Computed values

According to PBEsol ΔSCF on r2SCAN+rVV10 geometries, a surface Hf atom (bonded to 6 O, and to Cl of the adsorbate; 3.3 Å below the adsorbate-free surface's top heavy atom) beside intact adsorbed AlCl3 on amorphous HfO₂ surface at a coverage of 6.7 OH per nm² (adsorbate coverage of 0.84 per nm²) (remark: its lab check passed, but had no case like this; one small patch, and a learned potential made the glass; its calibration, in a metal, may not carry over; a bond of the surface opens; less sure for a transition metal in a compound) has a core-level Hf 4f7/2 binding energy (from the vacuum level of the adsorbate-free surface, calibrated to one measured line) of 20.50 eV.

According to r2SCAN ΔSCF on r2SCAN+rVV10 geometries, a Hf atom (in C7H12HfNS; bonded to N, 5 C and S, and to O of the surface) of the adsorbed product of the step O-Hf(C5H5)(NMe2)2* + H2S → O-Hf(C5H5)(NMe2)(SH)* + HNMe2 (earlier: HfCp(NMe2)3 binds at O-H and loses NMe2 as HNMe2) on (101) face of alpha-cristobalite SiO₂ carrying 4.9 hydroxyls per square nanometre as single silanols (adsorbate coverage of 0.61 per nm²) (remark: its lab check passed, but had no case like this; its calibration, in a metal, may not carry over; the product may have lower forms; less sure for a transition metal in a compound) has a core-level Hf 4f7/2 binding energy (from the vacuum level of the adsorbate-free surface, calibrated to one measured line) of 21.68 eV.